[HSE06] C3H7BaN3O3S3 [P21/c]: calculated band gap = 3.6 eV
[HSE06] PaYCa2O6 [R3, #146]: calculated band gap = 5.4 eV
[HSE06] C12H14Cl2N2O8 [P-1, #2]: calculated band gap = 4.7 eV
[r2SCAN] Eu2Pt2O7 [Fd-3m]: calculated band gap = 0.0 eV
[HSE06] FeZnLiNa3O6 [C2, #5]: calculated band gap = 1.2 eV
[HSE06] NpCdRb2O6 [Fm-3m, #225]: calculated band gap = 0.0 eV
[HSE06] ordered ZrAgGe0.5Si0.5As [P-4m2, #115]: calculated band gap = 0.0 eV
[HSE06] BiBaF6 [R-3m, #166]: calculated band gap = 1.2 eV
[HSE06] Ca2MgC3O9 [P31c, #159]: calculated band gap = 6.7 eV
[r2SCAN] TaZrSi [I4/mmm, #139]: calculated band gap = 0.0 eV
[r2SCAN+rVV10] K2ZnSiSe4 [Fddd]: calculated band gap = 3.0 eV
[HSE06] fluoro-tremolite Mg5Ca2Si8O22F2: calculated band gap = 7.1 eV
[r2SCAN+U] Sr2Mn2CmO7 [I4/mmm, #139]: calculated band gap = 0.0 eV
[r2SCAN+rVV10] Ba3OSeS [P21/m, #11]: calculated band gap = 1.9 eV
[HSE06] Ra4NaSb3O12 [Im-3m, #229]: calculated band gap = 3.3 eV
[HSE06] C9H18N2O2 [P-1, #2]: calculated band gap = 5.7 eV
[HSE06] NiBa3O5 [I4/mcm, #140]: calculated band gap = 0.3 eV
[r2SCAN+rVV10] In2SrBa2As4 [C2/m, #12]: calculated band gap = 0.5 eV
[HSE06] OsCrAcO6 [P312, #149]: calculated band gap = 1.1 eV
[HSE06] Hf4Ti2Ge3C3 [C2/c]: calculated band gap = 0.0 eV
[GW (G0W0 from r2SCAN)] Ti3Ba4O10 [Fmm2, #42]: calculated band gap = 4.1 eV
[r2SCAN] CuPd2Ca4 [Cm, #8]: calculated band gap = 0.0 eV
[r2SCAN] In4Mg4Ba3 [Immm, #71]: calculated band gap = 0.0 eV
[HSE06] CuLaO3 [P21/c, #14]: calculated band gap = 2.7 eV